Computed values

According to r2SCAN meta-GGA, InBN$_2$ (P$\bar{4}$m2) (+0.75% biaxial strain in the (110) plane) has a lowest optical phonon at the zone centre (negative if imaginary) of 245.6 cm⁻¹, a mean lattice thermal conductivity at 300 K of 23.98 W/(m K), a lattice thermal conductivity across the c axis at 300 K of 25.86 W/(m K), a lattice thermal conductivity along the c axis at 300 K of 20.22 W/(m K) and a mean lattice thermal conductivity at 300 K with a single isotope of each element of 24.11 W/(m K).

According to DFT-LDA, TiZnGa (P-6m2) has a lowest optical phonon at the zone centre (negative if imaginary) of 84.22 cm⁻¹.

At the PET-OMat-S (machine-learned potential) level, ordered Mg$_{0.5}$Hg$_{0.5}$PbTe$_2$ (Pm) shows a lowest optical phonon at the zone centre (negative if imaginary) of 17.69 cm⁻¹.

According to r2SCAN meta-GGA, Rb$_2$PdF$_3$Cl (Amm2) has a lowest optical phonon at the zone centre (negative if imaginary) of 69.14 cm⁻¹, a mean electronic relative permittivity of 2.430 and a long-wavelength refractive index (mean over directions) of 1.559.